Calculated properties

amorphous InGaO_x (In/Ga = 2/1), In atom (neighbours O at 2.03, 2.12, 2.14, 2.14, 2.48 and 2.52 Å; nearest metal Ga at 3.16 Å; 2.4 Å from the defect) at interstitial H (charge +1; as a hydroxyl; nearest metals Ga at 2.4 Å, In at 2.4 Å, Ga at 2.6 Å, Ga at 2.6 Å and In at 2.8 Å); r²SCAN (remark: not checked against measurements; a learned potential made the glass; includes a lasting rearrangement of the glass; without the cell's charged background, about 0.2 eV higher per unit of positive charge; with the core hole its sign may differ); initial-state In 1s core-level binding energy shift relative to the In average in the defect-free film 0.27 eV; initial-state contribution to the In 1s binding energy shift, referenced to the same atom with no defect present 0.53 eV
the gas-phase reaction SiCl4 + H2S → SiCl3(SH) + HCl; ωB97M-V//PBE0-D3(BJ) (remark: not checked against measurements); molar enthalpy of reaction, Δ_rH_m, at 298 K 33.3 kJ/mol; reaction Gibbs energy, Δ$_{r}$G, at T = 298 K and p = 1 bar 29 kJ/mol; reaction Gibbs energy, Δ$_{r}$G, at T = 500 K and p = 1 bar 26 kJ/mol; reaction Gibbs energy, Δ$_{r}$G, at T = 700 K and p = 1 bar 23 kJ/mol
Ru(0001) (clean surface), reaction C4H9S* → C4H9* + S* at a full inhibitor layer of butanethiol (bound by BuSH → C4H9S* + ½ H2; 5.7 per nm²), 1.57 nm² of surface per supercell; r²SCAN+rVV10; Bader charge on the reacting Ru atom in the transition state 0.15 e; Bader charge on the reacting C atom in the transition state -0.16 e; Bader charge on the reacting S atom in the transition state -0.44 e
a-InGaZnO$_{4}$ cooled at a rate of 270 × 10¹² K/s, O atom (bonded to 1 Ga and 2 Zn; 2.73 Å from the defect) at an O vacancy (charge +2; the missing O was bonded to 2 Ga and 1 Zn; nearest metals Ga at 2.1 Å, Ga at 2.7 Å, Zn at 2.7 Å, Ga at 3.4 Å and Zn at 3.9 Å); LAK on r²SCAN geometries (remark: such values missed their lab check; a learned potential made the glass); ¹⁷O quadrupole coupling constant (C_Q) 3.23 MHz
HfZrO$_{4}$ (P2$_{1}$, monoclinic), N at an interstitial site (N$_\text{i}$), ordered compound, μ$_{i}$ set to the pure elements; r²SCAN with HSE06 band edges (remark: a lower state may be missing; not checked against measurements); defect formation energy E^f for a mid-gap Fermi level 4.46 eV; favored charge state for the Fermi level at the gap center -1 e
ferroelectric orthorhombic HfO$_{2}$, Si substitutional on O (SiO), 4a site coordinated by 3 Hf and 1 O, average neighbour distance 2.21 Å, with elemental reservoirs; r²SCAN with HSE06 band edges (remark: an unsure finite-size correction; not checked against measurements); defect formation energy E^f for a mid-gap Fermi level 7.80 eV; favored charge state for the Fermi level at the gap center 6 e
α-Al$_{2}$O$_{3}$(0001) (hydroxylated, bridging OH: 15.3 nm⁻²), band of the Al-O stretch of OH bonded to two Al and Hf (mixed with the skeletal bend at Al bonded to six O; the higher in wavenumber of 2 such; one mode per cell) at the reacting site after the step O-H* + O-HfCl3* → (O)2HfCl2* + HCl (earlier: HfCl4 binds at O-H and loses Cl as HCl), computational cell 1.4 nm² in area; PBEsol (remark: such values missed their lab check in r2SCAN+rVV10; the product may have lower forms; less sure, as it couples to atoms that were held); wave number (harmonic) 676 cm^-1
bare NiAl(110), N atom (bonded to 2 C, and to Al of the surface) of intact adsorbed pyridine, coverage 1.08 per nm²; PBEsol ΔSCF on r²SCAN+rVV10 geometries (remark: its lab check passed, but had no case like this); N 1s binding energy (referenced to the Fermi level, calibrated to one measured line) 399.41 eV
Cu self-diffusion along the coincidence interface of Cu(111) with O-terminated α-quartz SiO2(0001), matched at 4:1 surface cells, rotated by 0°, SiO2 strained by 2.8% and 2.8%; RPBE (remark: the same calculation in r2SCAN missed its lab check; an idealized interface); Cu vacancy formation energy 0.38 eV; Cu self-interstitial formation energy 0.74 eV
wurtzite AlN co-doped with Sr (25% of cation sites) and Hf (25% of cation sites), fully relaxed Al$_{24}$Sr$_{12}$Hf$_{12}$N$_{48}$ supercell, one special quasi-random structure; HSE06; static dielectric constant perpendicular to c at fixed strain 11.82; clamped static relative permittivity along the c axis 14.99
β-Si$_{3}$N$_{4}$(0001) with mixed OH/NH termination (6.0 and 6.0 groups per nm², respectively), reaction O-H* + Hf(OiPr)4 → O-Hf(OiPr)3* + iPrOH (Hf(OiPr)4 = tetraisopropoxohafnium), 10 Pa gas pressure, 1.50 nm² cell; transition-state theory on optB88-vdW//r²SCAN+rVV10 (remark: not checked against measurements; the slab has a lower form); Arrhenius activation energy for desorption of the gaseous product at 250 °C 0.81 eV; decadic logarithm of the rate constant for release of the gaseous product from the surface in s⁻¹ at 250 °C 10.8
a-In–Ga–Zn–O with cation ratio In:Ga:Zn = 4:1:1, In atom (bonded to 5 O; 3.79 Å from the defect) at interstitial H (charge +1; as a hydroxyl; nearest metals In at 2.6 Å, In at 2.6 Å, In at 2.7 Å, In at 3.2 Å and In at 3.5 Å); HSE06 on r²SCAN geometries (remark: such values missed their lab check, which had only other elements; a learned potential made the glass; the structure isn't a minimum in HSE06); indium-115 quadrupolar coupling C_Q -366 MHz